First-principles data

formula, method, "q(B) (Hirshfeld, product) [e]", "q(Si) (Hirshfeld, product) [e]"
formation of BCl₂SiCl₃ from BCl₃ and SiCl₂ via gas-phase insertion, ωB97X-D3(BJ), 0.06, 0.27